First-principles data

Task: estimate the r2SCAN+rVV10 result for the reaction [C4H9S]* + ZrCl4 → Cl* + [C4H9S]ZrCl3 at a full inhibitor layer of butanethiol (bound by BuSH → C4H9S* + ½ H2; 5.6 per nm²) on clean (100) surface of TiN (in-plane cell area 1.78 nm²) (remark: not checked against measurements; from a constrained structure, not a true saddle; the reference layer relaxed to a lower form; the top may be a constrained point on the way into the layer).
Answer: transition-state energy relative to the separated reactants 2.29 eV and ΔE‡ (from the adsorbed state) 2.63 eV

Task: estimate the r2SCAN+rVV10 result for the reaction [C5H7O2]* + RuO4 → [C5H7O2]O2RuO2* at a full inhibitor layer of acetylacetone (enol) (bound by Hacac + NH2* → C5H7O2* + NH3; 3.4 per nm²), less one molecule per cell, on amorphous Si3N4 film surface with NH2 and NH site densities of 4.3 and 4.3 nm⁻², respectively (in-plane cell area 1.16 nm²) (remark: not checked against measurements; an unconfirmed saddle; its edge-sharing tetrahedra may be unusually reactive; one patch of a glass that a learned potential made; the slab has a lower form).
Answer: transition-state energy relative to the separated reactants -0.27 eV and ΔE‡ (from the adsorbed state) 0.35 eV

Task: estimate the r2SCAN+rVV10 result for the reaction [C5H14NSi]* + Hf(OtBu)4 → OtBu* + [C5H14NSi]Hf(OtBu)3* (Hf(OtBu)4 = tetrakis(tert-butoxo)hafnium) at a full inhibitor layer of (dimethylamino)trimethylsilane (bound by SiMe3(NMe2) → SiC5H14N* + ½ H2; 1.9 per nm²), less one molecule per cell, on bare Ru(0001) slab (in-plane cell area 1.57 nm²) (remark: not checked against measurements; from a constrained structure, not a true saddle).
Answer: transition-state energy relative to the separated reactants 1.53 eV and ΔE‡ (from the adsorbed state) 2.77 eV

Q: What does r2SCAN+rVV10 give for the reaction [C6H13S]* + Mo(CO)6 → [C6H13S]Mo(CO)5* + CO at a full inhibitor layer of hexanethiol (bound by HexSH + OH* → C6H13S* + H2O; 4.5 per nm²), less one molecule per cell, on amorphous Al2O3 with 7.2 OH/nm² (in-plane cell area 1.11 nm²) (remark: not checked against measurements; one patch of a glass that a learned potential made; the slab has a lower form)?
A: The transition-state energy relative to the separated reactants is 1.82 eV, the ΔE‡ (from the adsorbed state) is 2.37 eV, the reaction energy from the separated reactants to the adsorbed products is 0.91 eV and the E(separated products) − E(separated reactants) is 0.91 eV.

Q: What does rev-vdW-DF2//r2SCAN+rVV10 give for the reaction MoCl5 → MoCl4* + Cl* at a full inhibitor layer of 1,3-diisopropylimidazol-2-ylidene (bound by IiPr → C9H15N2* + ½ H2; 1.3 per nm²), less one molecule per cell, on bare W(110) slab (in-plane cell area 1.48 nm²) (remark: not checked against measurements; from a constrained structure, not a true saddle)?
A: The transition-state energy relative to the separated reactants is -6.28 eV and the change in transition-state energy due to the inhibitor (inhibited − uninhibited, most favorable site on each) is -0.14 eV.

Task: estimate the optB88-vdW//r2SCAN+rVV10 result for the reaction [C4H9O3P]H* + MoO2Cl2 → [C4H9O3P]MoO2Cl* + HCl at a full inhibitor layer of butylphosphonic acid (bound by BuPO3H2 + OH* → PC4H10O3* + H2O; 0.7 per nm²) on methylated a-SiO2 slab modeling SiOCH, bearing 2.8 Si-CH3 groups and 1.4 OH groups per nm² (in-plane cell area 1.45 nm²) (remark: not checked against measurements; from a constrained structure, not a true saddle; one patch of a glass that a learned potential made; the constraint may raise the top; the slab may have a lower form).
Answer: transition-state energy relative to the separated reactants -0.46 eV and ΔE‡ (from the adsorbed state) 0.52 eV

Q: What does r2SCAN+rVV10 give for the reaction RuEt(CO)2* + H2 → RuH(CO)2* + C2H6 (with further changes of bonds) on Si(100)-(2×1), with one H on each dimer atom, carrying the product of Si-H* + RuCpEt(CO)2 → Si-RuEt(CO)2* + CpH (in-plane cell area 1.18 nm²) (remark: not checked against measurements; a lower path may exist)?
A: The transition-state energy relative to the separated reactants is -0.06 eV.

Q: What does rev-vdW-DF2//r2SCAN+rVV10 give for the reaction Ru(tmm)(CO)3 → Ru(tmm)(CO)2* + CO (Ru(tmm)(CO)3 = tricarbonyl(trimethylenemethane)ruthenium) at a full inhibitor layer of 3-hexyne (bound by hexyne + H* → C6H11*; 2.5 per nm²), less one molecule per cell, on amorphous HfO2 with 6.7 OH/nm² (in-plane cell area 1.19 nm²) (remark: not checked against measurements; one patch of a glass that a learned potential made)?
A: The transition-state energy relative to the separated reactants is 1.44 eV, the ΔE‡ (from the adsorbed state) is 2.12 eV, the change in transition-state energy due to the inhibitor (inhibited − uninhibited, most favorable site on each) is 0.55 eV, the reaction energy from the separated reactants to the adsorbed products is 1.30 eV and the E(separated products) − E(separated reactants) is 1.30 eV.

Q: What does r2SCAN+rVV10 give for the reaction Si-O + HF → Si-F + H-O of one molecule with one Si-O bond in porous organosilicate glass (SiCOH) with two methyl groups to three Si (modelled as Si27C18O45H54) (at one 1.63 Å bond picked as typical, with the attacked Si bonded to 3 O and 1 C, and the leaving O to 2 Si at an angle of 133° to the bond) (remark: barely checked against measurements; the glass is a bond-switching model; probably about 0.2 eV too low, to judge by coupled cluster on molecules)?
A: The ETS (vs. free gas + empty glass) is 0.88 eV and the ΔE‡ relative to the molecule's lowest minimum beside the bond is 1.34 eV.

Task: estimate the r2SCAN+rVV10 result for the reaction [C2H5O]* + MoO2Cl2 → Cl* + [C2H5O]MoO2Cl* at a full inhibitor layer of ethanol (bound by EtOH → C2H5O* + ½ H2; 5.9 per nm²) on bare Mo(110) slab (in-plane cell area 1.54 nm²) (remark: not checked against measurements; from a constrained structure, not a true saddle; the top may be a constrained point on the way into the layer).
Answer: transition-state energy relative to the separated reactants -0.74 eV

Q: What does optB88-vdW//r2SCAN+rVV10 give for the reaction [C4H9S]* + Hf(OiPr)4 → OiPr* + [C4H9S]Hf(OiPr)3 (Hf(OiPr)4 = tetraisopropoxohafnium) at a full inhibitor layer of butanethiol (bound by BuSH → C4H9S* + ½ H2; 6.1 per nm²), less one molecule per cell, on bare Cu(111) (1.48 nm² cell) (remark: not checked against measurements; a higher saddle may lie on the way; a surface atom is drawn up, over an unknown barrier; an inhibitor lifts off the surface, over an unknown barrier; from a constrained structure, not a true saddle; the true top may be higher)?
A: The transition-state energy relative to the separated reactants is 1.36 eV and the ΔE‡ (from the adsorbed state) is 2.62 eV.

Q: What does r2SCAN on r2SCAN+rVV10 geometries give for the reaction Hf-O + H2O → Hf-OH + H-O of one molecule with one Hf-O bond in HfSiO4 (amorphous) (attack at Hf in 6-fold O coordination, leaving O attached to 1 Si and 1 Hf with a bond angle of 103°, at one 2.01 Å bond selected for a low-energy TS) (remark: barely checked against measurements; a learned potential made the glass; other bonds change too; probably about 0.2 eV too low, to judge by coupled cluster on molecules; the search is unsure in glasses with a metal; the attacked bond doesn't fully break)?
A: The ETS (vs. free gas + empty glass) is -0.54 eV.

Q: What does optB88-vdW//r2SCAN+rVV10 give for the reaction O-H* + Hf(NMe2)4 → O-Hf(NMe2)3* + HNMe2 (Hf(NMe2)4 = tetrakis(dimethylamido)hafnium) at a full inhibitor layer of aniline (bound by aniline + OH* → C6H6N* + H2O; 4.2 per nm²), less one molecule per cell, on Cu native-oxide surrogate, Cu2O(100) with 5.6 bridging OH per square nanometer (in-plane cell area 1.43 nm²) (remark: not checked against measurements)?
A: The transition-state energy relative to the separated reactants is 0.34 eV, the ΔE‡ (from the adsorbed state) is 1.51 eV, the reaction energy from the separated reactants to the adsorbed products is 0.03 eV and the E(separated products) − E(separated reactants) is -0.43 eV.

Q: What does r2SCAN+rVV10 give for the reaction Ti-O + NH3 → Ti-NH2 + H-O of one molecule with one Ti-O bond in amorphous TiO2 (at one 1.82 Å bond picked as typical, with the attacked Ti bonded to 5 O, and the leaving O to 2 Ti at an angle of 146° to the bond) (remark: barely checked against measurements; a learned potential made the glass; other bonds change too; probably about 0.2 eV too low, to judge by coupled cluster on molecules; the search is unsure in glasses with a metal; the attacked bond doesn't fully break)?
A: The ETS (vs. free gas + empty glass) is 2.11 eV and the ΔE‡ relative to the molecule's lowest minimum beside the bond is 1.10 eV.